Calculated properties

crystal, symmetry, method, result
Zr2TiO6, Immm, rigid-ion Morse (force field), volume 10.7 A^3/atom
ordered In0.25Al0.75P0.75As0.25, Pmm2, LDA, calculated band-gap energy 1.31 eV